Within PBEsol+U, CsRbK2ZnP2 [R3m] is found to have a hole mass (harmonic mean over directions) of 1.481 m_e.
Within optPBE-vdW, Bi3AsSe3Te3 [R3m] is found to have a hole mass (harmonic mean over directions) of 0.244 m_e.
orthorhombic As1 B1 Ga3 P3 [Amm2, orthorhombic] was studied in rev-vdW-DF2, where its hole mass (harmonic mean over directions) equals 0.194 m_e.
monoclinic Bi1 H1 S2 [C2/m, monoclinic] was studied in LDA, where its hole mass (harmonic mean over directions) equals 0.203 m_e and its highest zone-centre vibration of the computed cell equals 2546 cm⁻¹.
orthorhombic Ge1 O8 Si2 Sn1 [Cmmm, orthorhombic] was studied in SCAN, where its hole mass (harmonic mean over directions) equals 1.345 m_e.
Within r2SCAN+D3(BJ)-ATM, monoclinic Lu2 N2 O3 Sc2 [Cm, monoclinic] (remark: doubtful) is found to have a hole mass (harmonic mean over directions) of 2.790 m_e.
monoclinic La4 N2 Te3 [C2/c, monoclinic] was studied in rev-vdW-DF2 (remark: doubtful), where its hole mass (harmonic mean over directions) equals 0.898 m_e.
Within SOGGA, rhombohedral Ga1 In3 Lu1 N5 [R3m, rhombohedral] (remark: doubtful: the gap is so narrow that the bands may be inverted) is found to have a hole mass (harmonic mean over directions) of 0.472 m_e.
Within r2SCAN+SOC, tetragonal Ag1 Au1 Cd1 S4 Si1 [I-4, tetragonal] (remark: doubtful) is found to have a hole mass (harmonic mean over directions) of 0.478 m_e.
cubic Ga1 Li1 Pd1 Zr1 [F-43m, cubic] was studied in mTASK, where its hole mass (harmonic mean over directions) equals 0.570 m_e.
rhombohedral Cs5 F1 H4 [R-3m, rhombohedral] was studied in PBEsol, where its hole mass (harmonic mean over directions) equals 1.007 m_e, its shear modulus (Hill average) equals 8.06 GPa, its Young's modulus (Hill average) equals 19.82 GPa, its elastic constant C11 equals 22.25 GPa and its elastic constant C12 equals 6.13 GPa.
orthorhombic In1 N7 Sc6 [Immm, orthorhombic] was studied in PBEsol, where its hole mass (harmonic mean over directions) equals 0.403 m_e, its shear modulus (Hill average) equals 148.9 GPa, its Young's modulus (Hill average) equals 360.6 GPa, its Poisson's ratio (Hill average) equals 0.211 and its longitudinal speed of sound in a polycrystal equals 8.976 km/s.